Computed values

| compound | space group | method | remark | highest-frequency Γ mode without LO–TO splitting [cm^-1] |
|---|---|---|---|---|
| InAl3N3As | R3m | MACE-MPA-0 (machine-learned potential) | without LO-TO splitting | 711 |